Simulation summary

the reaction N(CH3)2* → CH3NCH2* + H* on Al/Ru-terminated RuAl(110); r2SCAN+rVV10//rev-vdW-DF2 (remark: the same calculation in rev-vdW-DF2 missed its lab check; the slab's lower magnetic state isn't used); reaction barrier measured from the adsorbed reactant: 0.25 eV
reaction SiH₂Cl₂* → SiH₂Cl* + Cl* on Si-terminated NbSi₂(10-12) precovered with 7.8 CH₃O per nm², 1.53 nm² cell; RPBE//rev-vdW-DF2 (remark: the surface itself rearranges; an adsorbed state may be short-lived; it may split as it lands; the layer rearranges into a higher form than its reference, and a lower one may exist; only an estimate, as no saddle converged; further bonds break past the saddle; the reactant is unbound in this method, so this means little); reaction barrier measured from the adsorbed reactant: 2.80 eV
dissociation of adsorbed CoCl₂ into adsorbed CoCl and Cl on the I-covered, Si-terminated CoSi₂(111) surface (6.3 I nm⁻²), 1.12 nm² cell; optB88-vdW//rev-vdW-DF2 (remark: the same calculation in rev-vdW-DF2 missed its lab check on clean surfaces' barriers; the layer rearranges into a lower form than its reference; the layer has a lower arrangement that the search missed; the saddle has no imaginary mode on a rigid slab; counts from the reactant's rearranged layer; the top may be too high, as its layer is in a higher form than the reactant's); reaction barrier measured from the adsorbed reactant: 0.99 eV
reaction SiH3Cl* → SiH2Cl* + H* on Si-terminated MnP-type RhSi(011) (axes b < a < c) precovered with 4.4 PF3 per nm², 1.58 nm² cell; r2SCAN+rVV10//rev-vdW-DF2 (remark: the same calculation in rev-vdW-DF2 missed its lab check on clean surfaces' barriers; an adsorbed state may be short-lived; the top lies below the separated reactants or products); reaction barrier measured from the adsorbed reactant: -0.04 eV
loss of one H atom from adsorbed CH₃CH₂CH₃ to the Pt(111) surface, leaving CH₃CH₂CH₂* and H*; rev-vdW-DF2 (remark: this method missed its lab check); reaction barrier measured from the adsorbed reactant: 0.64 eV; transition-state energy relative to the gas-phase reactant: 0.21 eV
elementary step RhCl(CO)₂* → Rh(CO)₂* + Cl* on CO-covered Rh(211) with 7.5 preadsorbed CO per nm², 1.07 nm² cell; rev-vdW-DF2 (remark: this method missed its lab check on clean surfaces' barriers); reaction barrier measured from the adsorbed reactant: 0.64 eV
reaction Hf(N(CH3)2)(NH3)(Cp)* → Hf(N(CH3)2)(NH2)(Cp)* + H* on Hf/N-terminated HfN(100); rev-vdW-DF2 (remark: this method missed its lab check; the barrier may be too low, as DFT didn't follow the whole path); reaction barrier measured from the adsorbed reactant: 0.53 eV
dissociation of SiClF₃* into SiF₃* and Cl* on the Si-terminated HfSi(210) surface (lattice parameters b < c < a); r2SCAN+rVV10//rev-vdW-DF2 (remark: the same calculation in rev-vdW-DF2 missed its lab check); reaction barrier measured from the adsorbed reactant: 0.22 eV; transition-state energy relative to the gas-phase reactant: -0.34 eV
reaction NiCp(NO)* → Ni(NO)* + (Cp)* on Si-terminated NiSi2(111) precovered with 15.6 Ni per nm², 1.15 nm² cell; RPBE//rev-vdW-DF2 (remark: the surface itself rearranges); reaction barrier measured from the adsorbed reactant: 0.65 eV; transition-state energy relative to the gas-phase reactant: -0.20 eV
reaction Co(acac)3* → Co(CH3C(O)CHC(CH2)O)(acac)2* + H* on Co/Si-terminated CoSi(100) precovered with 2.6 CH3 per nm², 1.56 nm² cell, acac: acetylacetonate; optB88-vdW//rev-vdW-DF2 (remark: the same calculation in rev-vdW-DF2 missed its lab check on clean surfaces' barriers); reaction barrier measured from the adsorbed reactant: 0.77 eV; coverage-induced shift of the transition-state energy from its clean-surface value, both relative to the gas phase: 0.18 eV
reaction Ni(CH2CHCH2)(Cp)* → Ni(cyclo[CCHCHCHCH])(CH2CHCH2)* + H* on Ni/Si-terminated NiSi(111) precovered with 7.8 Ni per nm², 1.16 nm² cell; r2SCAN+rVV10//rev-vdW-DF2 (remark: the same calculation in rev-vdW-DF2 missed its lab check on clean surfaces' barriers; an adsorbed state may be short-lived); reaction barrier measured from the adsorbed reactant: 0.75 eV
the reaction Mo((CH3)3CN)2(N(CH3)2)2(NH3)* → Mo((CH3)3CN)2(N(CH3)2)2(NH2)* + H* on Mo/N-terminated β-Mo2N(001); r2SCAN+rVV10//rev-vdW-DF2 (remark: the same calculation in rev-vdW-DF2 missed its lab check; the program warned about an electronic state; a much lower path may exist); reaction barrier measured from the adsorbed reactant: 2.62 eV
reaction SiH₂Cl₂* → SiHCl₂* + H* on Si-terminated Mo₃Si(110) precovered with 3.7 PF₃ per nm², 1.35 nm² cell; r2SCAN+rVV10//rev-vdW-DF2 (remark: the same calculation in rev-vdW-DF2 missed its lab check on clean surfaces' barriers; the layer rearranges into a higher form than its reference, and a lower one may exist; an adsorbed state may be short-lived); reaction barrier measured from the adsorbed reactant: 0.15 eV
reaction Al(N(CH₃)₂)I2* → AlI₂* + N(CH₃)₂* on Al-terminated D023-ZrAl₃(110); rev-vdW-DF2 (remark: this method missed its lab check); reaction barrier measured from the adsorbed reactant: 0.65 eV; transition-state energy relative to the gas-phase reactant: -2.20 eV
surface reaction CH₃CH₂OH(ads) → CH₂CH₂OH(ads) + H(ads) on Mo(110) precovered with 2.3 ethylcyclopentadienyl groups per nm², 1.75 nm² cell; rev-vdW-DF2 (remark: this method missed its lab check on clean surfaces' barriers); reaction barrier measured from the adsorbed reactant: 0.81 eV; reverse activation energy relative to the separately adsorbed products: 1.00 eV; transition-state energy relative to the gas-phase reactant: 0.34 eV
the reaction Al(CH3CH(CH2)CH3)(Cp)* → Al(Cp)* + CH3CH(CH2)CH3* on Al-terminated NiAl(100); optB88-vdW//rev-vdW-DF2 (remark: the same calculation in rev-vdW-DF2 missed its lab check; an adsorbate's ring lies on the surface, and has nearly left its metal); reaction barrier measured from the adsorbed reactant: 0.67 eV
reaction Ir(C2H4)2(acac)* → Ir(CH3C(O)CC(CH3)O)(C2H4)2* + H* on Ir(211) precovered with 6.6 CH3 per nm², 1.82 nm² cell, acac: acetylacetonate; optB88-vdW//rev-vdW-DF2 (remark: the same calculation in rev-vdW-DF2 missed its lab check on clean surfaces' barriers; the barrier may be far too high, as the path may not begin at the reactant's lowest pose; DFT didn't follow the whole path); reaction barrier measured from the adsorbed reactant: 1.75 eV; transition-state energy relative to the gas-phase reactant: 0.74 eV
CH₂CNH* → CH₂CN* + H* on Al/Cu-terminated η2-CuAl(001) (axes b < c < a); optB88-vdW//rev-vdW-DF2 (remark: the same calculation in rev-vdW-DF2 missed its lab check); reaction barrier measured from the adsorbed reactant: 1.52 eV; transition-state energy relative to the gas-phase reactant: -1.41 eV
reaction TiCpCl3* → Ti(cyclo[CCHCHCHCH])Cl3* + H* on Al-terminated Al3Ti(110) precovered with 5.0 C2H5 per nm², 1.4 nm² cell; rev-vdW-DF2 (remark: this method missed its lab check on clean surfaces' barriers; the layer rearranges into a higher form than its reference, and a lower one may exist); reaction barrier measured from the adsorbed reactant: 2.39 eV; transition-state energy relative to the gas-phase reactant: 1.92 eV
the reaction SiH3CH3* → CH3* + SiH3* on Si-terminated IrSi(011) (axes b < a < c) precovered with 2.5 CH2CHCH2 per nm², 1.57 nm² cell; optB88-vdW//rev-vdW-DF2 (remark: the same calculation in rev-vdW-DF2 missed its lab check on clean surfaces' barriers); reaction barrier measured from the adsorbed reactant: 2.06 eV; transition-state energy relative to the gas-phase reactant: 1.66 eV; coverage-induced shift of the transition-state energy from its clean-surface value, both relative to the gas phase: 0.45 eV
C₂H₂* → CHC* + H* on the Mo/Si-terminated (110) surface of tetragonal MoSi₂; rev-vdW-DF2 (remark: this method missed its lab check); reaction barrier measured from the adsorbed reactant: 1.83 eV; transition-state energy relative to the gas-phase reactant: -1.29 eV
SiBr₃I(ads) → SiBr₃(ads) + I(ads) on Si-terminated Mo₅Si₃(110); RPBE//rev-vdW-DF2 (remark: DFT didn't follow the whole path; the reactant is unbound in this method, so this means little); reaction barrier measured from the adsorbed reactant: 0.19 eV
SiHF₃* ⟶ SiHF₂* + F* on the Si-terminated ZrSi₂(021) surface (c < a < b); r2SCAN+rVV10//rev-vdW-DF2 (remark: the same calculation in rev-vdW-DF2 missed its lab check; DFT didn't follow the whole path); reaction barrier measured from the adsorbed reactant: 0.45 eV; transition-state energy relative to the gas-phase reactant: 0.21 eV
surface reaction CH₃CH₂CH₂CH₂(ads) → CH₃CH₂CH₂CH(ads) + H(ads) on ScSi(010) with mixed Sc/Si termination (c < a < b); optB88-vdW//rev-vdW-DF2 (remark: the same calculation in rev-vdW-DF2 missed its lab check); reaction barrier measured from the adsorbed reactant: 1.68 eV